GdInO3 (Pnma) was studied in PBEsol+SOC, where its magnetic moment equals 1.4 μB/atom.

The neutral Li_i defect in TiPtS2Se2 (No. 6) (24-atom simulation cell) was studied in HSE, where its calculated widest gap near the Fermi level equals 0.946 eV and its calculated gap between filled and empty levels equals 0.000 eV.

Within GGA-PBEsol, TaMn4Al3 (110) (No. 123) (thickness t = 6.3 Å) is found to have a largest spin moment on one atom of 2.843 μB.

HfPdIn (No. 189) was studied in PET-OMAD-S (machine-learned potential), where its shear modulus (Hill average) equals 46.19 GPa, its Young's modulus (Hill average) equals 124.1 GPa, its elastic constant C11 equals 207.7 GPa, its elastic constant C12 equals 101.2 GPa, its elastic constant C13 equals 120.5 GPa and its elastic constant C33 equals 128.7 GPa.

The (311) surface of ceria (CeO2) (Fm-3m) (9.8 Å film) was studied in HSE, where its surface energy equals 1.5 J/m2. When CeO2 (Fm-3m) is measured, the mean surface energy is 0.86 J/m² (surface enthalpy, hydrated surface, averaged over facets, calorimetry on nanoparticles).

Within PET-OMAD-S (machine-learned potential), a neutral Nb-on-Ta antisite (site 1 of 2) in Ti4Ta3NbC8 (P-1) (32-atom cell, from the pure elements) is found to have a formation energy of 0.2 eV.

Within AM05, Li2ScMnS4 (No. 10) is found to have a density of states within about 0.4 eV of the Fermi level of 0.234 states/eV per atom, a spin polarisation near the Fermi level of 83.13 % and a largest spin moment on one atom of 3.671 μB.

Within GGA-PBEsol, Pd5Au2Sb (100) (No. 139) (thickness t = 8.2 Å) is found to have a surface energy of 1.5 J/m2.